## 8-formula-unit perovskite SrZrO3 cell containing 2 Ta in place of Zr and 1 vacant Sr site, most favorable arrangement found, cell and ions relaxed, space group P1, referred to pseudo-cubic axes a ≤ b ≤ c
LDA results
remark: not checked against measurements
unit-cell dimension a: 4.015 Å
b-axis length: 4.021 Å
cell parameter along the c axis: 4.038 Å
Vf.u.: 65.19 Å3
mean angle subtended at a shared anion by adjacent octahedral cations: 157.8 degrees
greatest deviation of any interaxial angle from 90°: 0.2 degrees